Simulation summary

With DFT (r2SCAN), we obtain for Ti2Nb2Co (I4/mmm) a largest spin moment within a sphere of 1.41 μB.
With DFT (r2SCAN), we obtain for Ti3TaC (C2/m) an electrons per atom (filled shells, Ti 3d) of 2.8, a band centre from the Fermi level (filled shells, Ti 3d) of -1.82 eV, an electrons per atom (filled shells, Ta 5d) of 4.1, a band centre from the Fermi level (filled shells, Ta 5d) of -1.73 eV, an electrons per atom (filled shells, C 2p) of 3.4 and a band centre from the Fermi level (filled shells, C 2p) of -3.53 eV.
With hybrid DFT (HSE06), we obtain for SrAgPoF (P4/nmm) a calculated band gap of 1.28 eV.
With DFT (r2SCAN), we obtain for ScRu2Si2 (I4/mmm) an interband ε2 (0.5 eV) of 48, an interband ε2 (0.75 eV) of 34, an interband ε2 (1 eV) of 27, an interband ε2 (1.25 eV) of 12, an interband ε2 (1.5 eV) of 10 and an interband ε2 (2 eV) of 15.